Crystal; Space group; System; Theory; Remark; Result; experiment
A15 V3As; Pm-3n; Zr substituting for V, 1 in 24; r2SCAN+SOC; doubtful: it includes the strain energy of another functional's geometry; substitution energy 1.35 eV; -
tetragonal Al6CuPtRu; No. 99; -; PBEsol+DMFT; -; "largest lasting moment of a d shell in the paramagnet 0.078 μB; largest instantaneous moment of a d shell 1.350 μB; mass enhancement of the quasiparticles 1.026"; -
CuBiO3; P21/c; (001) surface, 8.4 Å film; DFT (PBEsol); -; surface energy 0.36 J/m²; -
tetragonal AuHfN; No. 139; -; DFT (PBEsol); -; formation energy -1.12 eV per atom; -
RhZn2Ga; P21/m; -; r2SCAN meta-GGA; -; formation energy -0.37 eV per atom; -
tetragonal Ag3AlGa2Se6; No. 82; -; PET-OMat-S (machine-learned potential); -; formation energy -0.51 eV per atom; -
Cs2CaCl2I2; I4/mmm; -; PET-OMat-S (machine-learned potential); -; volume 42.7 Å³ per atom; -
alpha-tin(II) oxide; -; Si-for-Sn substitution, 1 in 16; r2SCAN+rVV10; -; density of states within about 0.4 eV of the Fermi level 0.069 states/eV per atom; -
anti-bixbyite trizinc dinitride; -; Ge-for-N substitution (site 1 of 2), 1 in 16; DFT (PBEsol); -; "net spin moment of the cell 0.933 μB; largest spin moment on one atom 0.201 μB"; -
V2MoSe6; C2/m; sheet, 2 layers; HISS; -; calculated band gap 0.00 eV; -
Cs2NaCoF6; R-3m; -; r2SCAN+rVV10; -; largest spin moment on one atom 3.207 μB; -
MoW2ZrS6Te2; Imm2; -; r2SCAN+D3(BJ); -; mean distance from Mo to its 3 nearest neighbours 2.430 Å; -
Zr3C2S; P63/mmc; Si substituting for C, 1 in 16; SevenNet-0 (machine-learned potential); -; substitution energy 1.87 eV; -
tetragonal rubidium monouranate; No. 139; neutral Rb vacancy, 35-atom cell; HSE06 hybrid DFT; -; "calculated widest gap near the Fermi level 3.357 eV; calculated gap between filled and empty levels 0.175 eV; net spin moment of the cell 1 μB; largest spin moment on one atom 0.106 μB"; -
tetragonal MgP4Si2Zn; No. 82; Au-for-Zn substitution, 1 in 5; optB88-vdW; -; "net spin moment of the cell 0.925 μB; largest spin moment on one atom 0.151 μB"; -
tetragonal HfTa3; No. 123; -; LDA (VWN); doubtful: it includes the strain energy of another functional's geometry; energy of mixing from Ta and Hf in the Im-3m structure 59.80 meV/atom; -
W2Mo5; I4/mmm; -; r2SCAN meta-GGA; -; density of states within about 0.4 eV of the Fermi level 0.542 states/eV per atom; -
hexagonal Ge2Pd3Pt3Si; No. 174; -; HSE06 hybrid DFT; -; bulk modulus 198 GPa; -
orthorhombic Mo3Pd13; No. 38; Ni-for-Pd substitution (site 1 of 7), 1 in 26; r2SCAN+rVV10; -; density of states within about 0.4 eV of the Fermi level 0.856 states/eV per atom; -
monoclinic C2N2Ti3V; No. 8; -; r2SCAN meta-GGA; -; shortest distance between two atoms 2.044 Å; -
AsNbO4; P-1; neutral Cu interstitial, 36-atom cell; rVV10; -; "net spin moment of the cell 0.962 μB; largest spin moment on one atom 0.147 μB"; -
monoclinic diindium trisulfide; No. 9; -; TPSS; -; "onset of strong absorption (10 per μm) 2.885 eV; reflectance at 589 nm 22.34 %; refractive index at 589 nm 2.787; extinction coefficient at 589 nm 0.118; refractive index at 193 nm 1.909; extinction coefficient at 193 nm 1.795"; In2S3 (γ, P-3m1): refractive index 3.06 (300 K, As-doped)
tetragonal F4KNaO2W; No. 129; N-for-O substitution (site 1 of 2), 25% N; WC; -; "net spin moment of the cell 1 μB; largest spin moment on one atom 0.443 μB"; -
At3La; -; Se-for-At substitution (2-fold site) in a sheet, 1 in 24; HSE06 hybrid DFT; -; "calculated widest gap near the Fermi level 2.449 eV; calculated gap between filled and empty levels 0.000 eV"; -
Cs2PbSnGeTe4; Cm; -; SevenNet-l3i5 (machine-learned potential); -; "transverse speed of sound in a polycrystal 1.025 km/s; elastic Debye temperature 99.89 K"; -
monoclinic As3Ga5InSb3; No. 6; Pb-for-Ga substitution (site 5 of 5), 1 in 10; r2SCAN meta-GGA; -; calculated gap between filled and empty levels 0.000 eV; -
hexagonal La2Pt3Sn; No. 194; neutral Pt antisite on the Sn site, 36-atom cell, from the pure elements; r2SCAN meta-GGA; -; formation energy 0.15 eV; -
monoclinic C4Hf2Mo3N4Ta2Zr; No. 12; -; HSE06 hybrid DFT; -; calculated band gap 0.00 eV; -
(10-10)-oriented hexagonal MoSiTi surface; No. 189; 11.9 Å film; HSE12s; doubtful: it includes the strain energy of another functional's geometry; surface energy 2.61 J/m²; -
hexagonal Al3RuSc3Sn2; No. 189; -; DFT (PBEsol); -; density of states within about 0.4 eV of the Fermi level 0.361 states/eV per atom; -
orthorhombic Al2Cu4Nb3Rh4Ti3; No. 42; -; mBEEF; doubtful: it includes the strain energy of another functional's geometry; formation energy -0.36 eV per atom; -
tetragonal Br2Cl2CuTl2; No. 139; -; r2SCAN meta-GGA; -; density of states within about 0.4 eV of the Fermi level 0.367 states/eV per atom; -